First-principles data

GGA-PBEsol predicts that N2NbTa in Fmmm (remark: doubtful: the cell and its end members may not have kept one structure) has a mixing energy relative to NbN and TaN in the Pm-3m structure of -3.203 meV per atom.
r²SCAN gives TaNb2N3 in P4/mmm (remark: doubtful: the cell and its end members may not have kept one structure) a mixing energy relative to NbN and TaN in the Pm-3m structure of -4.819 meV per atom.